First-principles data

Within DD-RSH-CAM, InGa2AlO6 [C2/c] is found to have a calculated band gap by DD-RSH-CAM of 5.43 eV. Within DD-RSH-CAM, La3AgSiS7 [P6_3] is found to have a calculated band gap by DD-RSH-CAM of 3.06 eV.